Sm4GaSbS9 [Aea2], on the r2SCAN structure; G₀W₀@HSE06 (remark: 4f levels left out); calculated min. direct gap: 3.70 eV; vs experimental value: optical gap = 2.23 eV (orthorhombic)
tetragonal zircon BiVO4 [I41/amd]; DFT-HSE06; calculated min. direct gap: 3.87 eV
rock-salt strontium selenide, structure from r2SCAN with the rVV10 vdW correction; r2SCANh; calculated min. direct gap: 3.80 eV; vs experimental value: smallest direct gap = 4.47 eV (NaCl structure, 2 K, at X)
kotoite (magnesium orthoborate); HSEsol; calculated min. direct gap: 7.69 eV
wakefieldite (yttrium orthovanadate), r2SCAN-optimized structure; LC-ωPBE; calculated min. direct gap: 9.96 eV; vs experimental value: optical gap = 4.0 eV (absorption edge, approximate)
Na2Be4(B2O5)(BO3)2 [P1]; DFT-PBEsol; calculated min. direct gap: 4.95 eV
alpha-iron tetraphosphide [P21/c], r2SCAN-optimized structure; DD-RSH-CAM; calculated min. direct gap: 1.82 eV; vs experimental value: band gap = 0.32 eV (monoclinic, 300 K, thermal gap, twice the resistivity activation energy, resistivity vs temperature)
YCd4O(BO3)3 [Cm]; DFT-r2SCAN; calculated min. direct gap: 2.81 eV